Simulation summary

formula & space group & measured & theory & formation energy from the elements [eV/atom] \\
\hline
MoTa$_4$C$_4$ & I4/m, no. 87 & - & r²SCAN & -0.62 \\
alpha-SnSe & - & formation enthalpy -86.4 kJ/mol, or -0.448 eV/atom & r2SCAN+rVV10 & -0.48 \\
W$_2$Sb$_2$O$_9$ & Pbcn, no. 60 & - & r2SCANh & -1.93 \\
BaGeWO6 & P312 & - & r²SCAN & -2.44 \\
Sc$_2$Zn$_2$O$_5$ & R3m, no. 160 & - & r²SCAN & -2.77 \\
Na2In3Ge & Cm & - & r²SCAN & -0.21 \\
In3AsSe3 & R3m & - & r2SCAN+rVV10 & -0.24 \\
SnTi$_3$O & Pm$\bar{3}$m, no. 221 & - & r²SCAN & -1.27 \\
CoY$_4$Ge$_8$ & Pmm2, no. 25 & - & r²SCAN & -0.65 \\
delafossite FeAgO$_2$ & R$\bar{3}$m, no. 166 & - & r2SCAN+U+rVV10 & -1.16 \\
CaFe2O4 & Pnma & formation enthalpy -363.37 kcal/mol (298 K) & r2SCAN+U & -2.19 \\
Pt$_3$Nd$_2$P & Fmmm, no. 69 & - & r²SCAN & -1.28 \\